Simulation summary

PBEsol gives Cl substituting for Co at the Σ9 (221)[1-10] symmetric tilt grain boundary in fluorite CoSi2 (areal solute density 0.79 atoms/nm²) (remark: not checked against measurements) a segregation energy from the same sort of site in bulk CoSi2 (negative if bound) (most stable site) of -0.22 eV.